DFT results

Ru2MgSr6O12 [C2/m] / r2SCAN / u_rms(Ru) along a at 298 K 0.052 Å / rms displacement of Ru along the b axis at 298 K 0.052 Å / rms vibrational amplitude of ruthenium in the c direction at 298 K 0.059 Å / u_rms(O) along a at 298 K 0.092 Å / rms displacement of O along the b axis at 298 K 0.094 Å / rms vibrational amplitude of oxygen in the c direction at 298 K 0.087 Å
Ga3LaBaO7 [Cmm2] / r2SCAN / u_rms(Ga) along a at 298 K 0.073 Å / rms displacement of Ga along the b axis at 298 K 0.076 Å / rms vibrational amplitude of gallium in the c direction at 298 K 0.076 Å / u_rms(O) along a at 298 K 0.100 Å / rms displacement of O along the b axis at 298 K 0.111 Å / rms vibrational amplitude of oxygen in the c direction at 298 K 0.090 Å
UPr3O6Cl3 [P6_3/m] / r2SCAN / rms vibrational amplitude of chlorine in the c direction at 298 K 0.101 Å / 298 K rms displacement ⟨u_⊥c²⟩^(1/2) of chlorine atoms 0.107 Å
Sr5Si2N6 [C2/c] / r2SCAN / u_rms(Sr) along a at 298 K 0.100 Å / rms displacement of Sr along the b axis at 298 K 0.094 Å / rms vibrational amplitude of strontium in the c direction at 298 K 0.094 Å / u_rms(Si) along a at 298 K 0.068 Å / rms displacement of Si along the b axis at 298 K 0.074 Å / rms vibrational amplitude of silicon in the c direction at 298 K 0.065 Å